Calculated properties

lutetium arsenate (I4₁/amd, no. 141), neutral As monovacancy, supercell of 48 atoms | r2SCAN | net spin moment of the cell: 1 μB | largest spin moment on one atom: 0.293 μB
MgAl2S4 (Fd-3m), neutral Mg vacancy, 28-atom cell | r2SCAN | net spin moment of the cell: 1.998 μB | largest spin moment on one atom: 0.294 μB
Zr₂Hf₃S₃Se₇ (P3m1, no. 156), S-site Br (site 3 of 3), 1 of 9 replaced | optB88-vdW (remark: doubtful: the moment doesn't fit the electron count, so bands are partly filled on this k-mesh) | net spin moment of the cell: 0.536 μB | largest spin moment on one atom: 0.088 μB
WCaBa₂S₆ (I4/m, no. 87), Ba-site La, 1 of 6 replaced | WC (remark: doubtful) | net spin moment of the cell: 0.061 μB | largest spin moment on one atom: 0.014 μB
GaAlS3 (R3c), neutral Ga vacancy, 40-atom cell | r²SCAN+D3(BJ)-ATM (remark: doubtful) | net spin moment of the cell: 3 μB
cubic STO, O-site N, doped with 16.7% nitrogen | PBE+U | net spin moment of the cell: 0.996 μB | largest spin moment on one atom: 0.348 μB
zinc(II) oxide (F4̄3m, no. 216), neutral Zn monovacancy, supercell of 32 atoms | r²SCAN+D4 (remark: doubtful: the moment doesn't fit the electron count, so bands are partly filled on this k-mesh) | net spin moment of the cell: 1.732 μB | largest spin moment on one atom: 0.207 μB
AlGaPAs (R3m, no. 160), Ga-site Si, 1 of 7 replaced | r2SCAN (remark: doubtful) | net spin moment of the cell: 0.286 μB | largest spin moment on one atom: 0.010 μB
antifluorite K2O (Fm-3m), Cl substituting for O, 1 in 8 | WC (remark: doubtful) | net spin moment of the cell: 0.106 μB | largest spin moment on one atom: 0.001 μB
Li₃NaH₈N₄ (I4̄, no. 82), neutral Li monovacancy (4-fold site), supercell of 32 atoms | PBEsol | net spin moment of the cell: 1 μB | largest spin moment on one atom: 0.044 μB
strontium tungstate (C2/c, no. 15), neutral W monovacancy, supercell of 24 atoms | r2SCAN | net spin moment of the cell: 6.001 μB
CaSr₂O₃ (P3̄m1, no. 164), neutral Ca monovacancy, 24-atom supercell under -2.4% (0001) biaxial strain ({111} of the parent cubic lattice) | PBE+D3(BJ) | net spin moment of the cell: 2 μB | largest spin moment on one atom: 0.297 μB
alpha-cristobalite SiO2 (P41212), neutral Si vacancy, 24-atom cell | SCAN | net spin moment of the cell: 4 μB | largest spin moment on one atom: 0.817 μB
TaNaN₂ (R3̄m, no. 166), neutral Ta monovacancy, supercell of 28 atoms | r2SCAN (remark: doubtful: the moment doesn't fit the electron count, so bands are partly filled on this k-mesh) | net spin moment of the cell: 4.569 μB | largest spin moment on one atom: 0.395 μB
GaIn₃TeSe₃ (P3m1, no. 156), Te-site Sb, 1 of 4 replaced | PBE+D3(BJ) (remark: doubtful: the moment doesn't fit the electron count, so bands are partly filled on this k-mesh) | net spin moment of the cell: 0.572 μB | largest spin moment on one atom: 0.118 μB
Al2SbAs (P-4m2), Te substituting for As, 1 in 8 | HSE06 (remark: doubtful) | net spin moment of the cell: 0.000 μB | largest spin moment on one atom: 0.000 μB